DFT results

When Sn₄SeTe₃ (C2/m) is calculated with r²SCAN, the E_f is -0.29 eV atom⁻¹.
When TaTiSi₄ (F222) is calculated with optB88-vdW (remark: doubtful: it includes the strain energy of another functional's geometry), the E_f is -0.38 eV atom⁻¹.
We ran GGA-PBEsol on Al₇As₆Sb (I4̄m2) and found that its E_f is -0.37 eV atom⁻¹.
We ran GGA-PBE on Ho₅NiPb₃ (P6₃/mcm) and found that its E_f is -0.52 eV atom⁻¹.
When PtPdGeSi (Pmc2₁) is calculated with SevenNet-0 (machine-learned potential), the E_f is -0.52 eV atom⁻¹.
When Zr2Rh (I4/mcm) is calculated with GGA-PBEsol, the E_f is -0.57 eV atom⁻¹.
When NbWSi₄ (C2/m) is calculated with GGA-PBE, the E_f is -0.41 eV atom⁻¹.
When CdCoS2 (R3m) is calculated with r²SCAN (remark: doubtful: it includes the strain energy of another functional's geometry), the E_f is -0.49 eV atom⁻¹.
When PbCdS₂ (P3m1) is calculated with DFT-LDA, the E_f is -0.48 eV atom⁻¹.
We ran r²SCAN on Pb₂NbSnO₆ (I4/m) and found that its E_f is -1.87 eV atom⁻¹.
We ran revPBE on Li2PbO2 (C2/c) and found that its E_f is -1.38 eV atom⁻¹.
We ran GGA-PBE on Ho₂YNi₉Zn₆ (P6/mmm) and found that its E_f is -0.41 eV atom⁻¹.
We ran DFT-LDA on SnWS3Se (P3m1) (remark: doubtful: it includes the strain energy of another functional's geometry) and found that its E_f is -0.41 eV atom⁻¹.
When CaPd₂As₂ (I4/mmm) is calculated with revTPSS (remark: doubtful: it includes the strain energy of another functional's geometry), the E_f is -0.72 eV atom⁻¹.
When AlIn₅SbAs₅ (Pm) is calculated with PBE+D3(BJ) (remark: doubtful: it includes the strain energy of another functional's geometry), the E_f is -0.16 eV atom⁻¹.
We ran GGA-PBEsol on HfCrO₂ (P321) and found that its E_f is -2.03 eV atom⁻¹.
We ran PET-MAD-S 1.6 (machine-learned potential) on Cd₂SSe (P4̄m2) and found that its E_f is -0.79 eV atom⁻¹.
When Sc₂Ge₂Te₅ (P3̄m1) (P3̄m1 configuration, 0% heteroatomic pairs) is calculated with PET-OMAD-S (machine-learned potential) (remark: doubtful: it includes the strain energy of another functional's geometry), the E_f is -0.63 eV atom⁻¹.
When TiMoN₂ (P6̄) is calculated with PET-OMat-S (machine-learned potential), the E_f is -0.93 eV atom⁻¹.
When YIn₂AlN₄ (I4̄m2) is calculated with PET-OMAD-S (machine-learned potential), the E_f is -0.58 eV atom⁻¹.
When ZrTa₂N₃ (I4/mmm) is calculated with r²SCAN, the E_f is -1.28 eV atom⁻¹.
When VW₂CN₂ (P3m1) is calculated with GGA-PBEsol, the E_f is -0.60 eV atom⁻¹.
When Co₂NiPt₃ (P3̄m1) is calculated with PET-OMat-S (machine-learned potential), the E_f is 0.04 eV atom⁻¹.
We ran GGA-PBEsol on AgEuHfWO6 (F-43m) and found that its E_f is -2.40 eV atom⁻¹.